| formula | system | functional | remark | BDE at 0 K [eV] |
|---|---|---|---|---|
| the gas-phase dissociation SiFClI2 → SiFClI + I | - | CCSD(T)//ωB97X-D3(BJ) | not checked against measurements | 3.05 |
| gas-phase dissociation Zr(NMe2)(OH) → Zr(OH) + NMe2 | - | ωB97M-V//ωB97X-D3(BJ) | not checked against measurements; a ground state's spin is unsure; spin-contaminated | 3.67 |
| the gas-phase dissociation MoCp2(OMe)2 → MoCp2(OMe) + OCH3 | - | PBE0-D3(BJ)//ωB97X-D3(BJ) | not checked against measurements | 2.20 |
| the gas-phase dissociation SnMe3(CH2tBu) → SnMe3 + CH2tBu | - | PBE0-D3(BJ)//ωB97X-D3(BJ) | not checked against measurements | 2.77 |
| gas-phase dissociation BH2(SiMe3) → BH2 + SiMe3 | - | PBE0-D3(BJ)//ωB97X-D3(BJ) | not checked against measurements | 3.58 |
| the gas-phase dissociation AlFCl → AlCl + F | - | CCSD(T)//ωB97X-D3(BJ) | not checked against measurements | 4.63 |
| Ru(OAc)(g) dissociating to Ru(g) and OAc(g) | - | r2SCAN-D4//ωB97X-D3(BJ) | not checked against measurements; an atom's spin-orbit lowering may be too small | 3.33 |
| gas-phase dissociation AsH2(OiPr) → AsH(OiPr) + H | - | r2SCAN-D4//ωB97X-D3(BJ) | not checked against measurements | 2.83 |
| vapor-phase CF3NO splitting into neutral CF3 and NO fragments | parent molecule: trifluoronitrosomethane | PBE0-D3(BJ)//ωB97X-D3(BJ) | not checked against measurements | 1.57 |
| gas-phase dissociation B(SiMe3)Cl2 → B(SiMe3)Cl + Cl | - | B2GP-PLYP-D3(BJ)//ωB97X-D3(BJ) | not checked against measurements | 5.04 |
| vapor-phase TiCl(OH)3 splitting into neutral TiCl(OH)2 and OH fragments | - | ωB97M-V//ωB97X-D3(BJ) | not checked against measurements | 4.28 |
| Br atom loss from gaseous RuBr2(CO)4 to form RuBr(CO)4 | - | B2GP-PLYP-D3(BJ)//ωB97X-D3(BJ) | not checked against measurements | 2.66 |
| gas-phase dissociation Mg(SMe)2 → Mg(SMe) + SMe | - | CCSD(T)//ωB97X-D3(BJ) | not checked against measurements | 3.23 |
| gas-phase dissociation Si(nPr)F2 → SiF2 + nPr | - | CCSD(T)//ωB97X-D3(BJ) | not checked against measurements | 1.61 |
| gas-phase dissociation Hf(NMe2)(OEt) → Hf(OEt) + NMe2 | - | PBE0-D3(BJ)//ωB97X-D3(BJ) | not checked against measurements | 3.77 |
| the gas-phase dissociation BCl(NEt2) → B(NEt2) + Cl | - | r2SCAN-D4//ωB97X-D3(BJ) | not checked against measurements | 4.14 |